Simulation summary

1. hafnium on the indium site near the interface of a-HfO2 on a-In3GaZn2O8, d = 4.6 Å from interface 1 into a-In3GaZn2O8, local coordination 6 × O: TASK (remark: one site in one model; shallow levels aren't counted) stable charge across the gap of amorphous In3GaZn2O8 1 e